Computed values

Compound  Symmetry  Method  Formation energy [eV atom⁻¹]
Ba₇Ca₈SnO₁₆ (barium calcium tin oxide)  Pm  r2SCAN0  -2.81
K2TaNbO6  P4mm  HSE06  -2.66
Ra₂PO₂N₂H  Cmc2₁  r2SCAN+rVV10  -1.75
BaLa₉Al₂N₈ (barium lanthanum aluminum nitride)  P4mm  r²SCAN  -1.27